Simulation summary

compound	system	functional	mean density of states in a window of roughly ±0.2 eV centred on E_F [states/eV per atom]
tantalum sulfide (TaS2)	2D form, bilayer, parallel stacking, S over S	DFT-LDA	0.494
niobium selenide (NbSe2)	2D form	DFT (PBE)	0.887